{"formula": "Y2CoPdGe4", "sg": "Amm2", "xc": "r²SCAN", "L*": 73, "a*": 0.00, "yellowness (b*)": -2, "C*": 2}
{"formula": "C₅H₈Cl₃MnNO", "sg": "P2₁/c", "xc": "r2SCAN+rVV10", "energy above hull (E_hull) [meV/atom]": 130, "atomisation energy per atom [eV per atom]": 4.37, "ρ_calc [g/cm³]": 1.88}
{"formula": "Rb₂LaThS₄", "sg": "P2/m", "xc": "r2SCAN+rVV10", "E_form [eV per atom]": -2.05}
{"formula": "K₁₄Ba₂O₉", "sg": "P3̄", "xc": "r²SCAN", "average Bader charge of K [e]": 0.78, "average Bader charge of Ba [e]": 1.36, "average Bader charge of O [e]": -1.51}
{"formula": "ScMg2", "sg": "C2/m", "xc": "r²SCAN", "ω_p [eV]": 3.25, "r.m.s. Fermi speed [×10⁵ m/s]": 3.98, "bulk resistivity × electron mean free path [×10⁻¹⁶ Ω m²]": 20.4, "smallest principal plasma frequency [eV]": 2.81, "highest plasma frequency ω_p in any direction [eV]": 3.50, "ρλ product along the best axis [×10⁻¹⁶ Ω m²]": 18.2}
{"formula": "La2Fe2Si2N", "sg": "C2/m", "xc": "r²SCAN", "C46 [GPa]": 9.8}
{"formula": "Ag2Ga12Te19", "sg": "P1", "xc": "r2SCAN+rVV10", "average Bader volume of Ag [Å³]": 25.2, "average Bader volume of Ga [Å³]": 17.7, "average Bader volume of Te [Å³]": 41.6}
{"formula": "BaTi2(P2O7)2", "sg": "C2/c", "xc": "r2SCAN+U", "n(O 2p) per atom summed over filled states": 4.9, "occupied O 2p band centre relative to the VBM [eV]": -5.22}
{"formula": "Sc₆Cu₅Au", "sg": "Cmmm", "xc": "r²SCAN", "absorptive part of the interband relative permittivity at 0.5 eV": 86, "absorptive part of the interband relative permittivity at 0.75 eV": 33, "absorptive part of the interband relative permittivity at 1 eV": 13, "absorptive part of the interband relative permittivity at 1.25 eV": 8.0, "absorptive part of the interband relative permittivity at 1.5 eV": 6.9, "absorptive part of the interband relative permittivity at 2 eV": 6.6}
{"formula": "BaPd₂SnSb", "sg": "P2₁/m", "xc": "r²SCAN", "main component V_zz of the EFG tensor at Ba [×10²¹ V/m²]": 2.26, "EFG asymmetry (Ba)": 0.08, "absolute value of eQV_zz/h at the barium nucleus [MHz]": 12.9, "highest pure quadrupole resonance frequency of barium [MHz]": 6.45, "main component V_zz of the EFG tensor at Sn [×10²¹ V/m²]": -13.5, "EFG asymmetry (Sn)": 0.04}
{"formula": "K2Ba2NpO6", "sg": "C2/m", "xc": "r2SCAN+U", "average Bader volume of K [Å³]": 21.8, "average Bader volume of Ba [Å³]": 25.8, "average Bader volume of Np [Å³]": 14.3, "average Bader volume of O [Å³]": 18.1}
{"formula": "Mg₃Ni₂Ge", "sg": "Fd3̄m", "xc": "r²SCAN", "mean atomic volume [Å³ per atom]": 15.3}
{"formula": "TiFeAl₂", "sg": "F4̄3m", "xc": "r²SCAN", "d ln μ/d ln V of the magnetic moment μ": 4.16, "bulk modulus [GPa]": 110}
{"formula": "CaFeCoP₂", "sg": "I4̄m2", "xc": "r²SCAN", "nearest-neighbour bond length d(Co–P) [Å]": 2.18, "nearest-neighbour bond length d(Fe–P) [Å]": 2.18, "nearest-neighbour bond length d(Ca–P) [Å]": 3.05}
{"formula": "CuBr2·4H2O", "sg": "P21/c", "xc": "r2SCAN+U+rVV10", "maximum integrated spin magnetization within an atomic sphere [Bohr magnetons]": 0.63, "ΔE (lowest non-altermagnetic order minus lowest altermagnetic order) [meV per magnetic atom]": -3.2}
{"formula": "HoNiC2", "sg": "Amm2", "xc": "r²SCAN", "electronic DOS at the Fermi energy [per eV per atom]": 0.25}
{"formula": "PbY5Te4", "sg": "I4/m", "xc": "r2SCAN+rVV10", "Pb 6s PDOS at E_F (states/eV/Pb atom)": 0.007, "Pb 6p PDOS at E_F (states/eV/Pb atom)": 0.15, "Y 4d PDOS at E_F (states/eV/Y atom)": 0.71, "Te 5s PDOS at E_F (states/eV/Te atom)": 0.006, "Te 5p PDOS at E_F (states/eV/Te atom)": 0.071}
{"formula": "RbSnBrF₂", "sg": "P2₁/m", "xc": "r2SCAN+rVV10 shifted to the HSE06 gap", "direct absorption onset at α = 1 μm⁻¹ [eV]": 3.96, "computed absorption onset relative to the band gap [eV]": 0.03, "direct absorption onset at α = 10 μm⁻¹ [eV]": 4.00, "direct absorption coefficient at 589 nm [per μm]": 0.00, "maximum theoretical PV efficiency for a 0.5-micrometer-thick absorber (direct absorption only) [%]": 0.0}
{"formula": "Pt₈Au", "sg": "Immm", "xc": "r²SCAN", "absorptive part of the interband relative permittivity at 3 eV": 11, "absorptive part of the interband relative permittivity at 5 eV": 4.5}
{"formula": "La₂MnRh₃As₄", "sg": "P4̄m2", "xc": "r²SCAN", "nearest-neighbour bond length d(Rh–As) [Å]": 2.45, "nearest-neighbour bond length d(Mn–As) [Å]": 2.58, "nearest-neighbour bond length d(La–As) [Å]": 3.25}
{"formula": "CsSn2VF8", "sg": "P-1", "xc": "r2SCAN+U", "hole effective mass at 14° from [110] [m_e]": 6.8, "hole effective mass at 19° from [11̄0] [m_e]": 17}
{"formula": "Ba₈Pd₂As", "sg": "P1̄", "xc": "r2SCAN+rVV10", "ρλ figure of merit along the worst transport axis [×10⁻¹⁶ Ω m²]": 131, "spin polarization of the current [%]": -8}
{"formula": "AgGaTeS", "sg": "I212121", "xc": "r2SCAN+rVV10", "energy separation between the two highest valence bands [eV]": 0.10}
{"formula": "RbPbInTe₃", "sg": "Cmcm", "xc": "r2SCAN+rVV10", "nearest-neighbour bond length d(In–Te) [Å]": 2.76, "nearest-neighbour bond length d(Pb–Te) [Å]": 3.23, "nearest-neighbour bond length d(Rb–Te) [Å]": 3.69}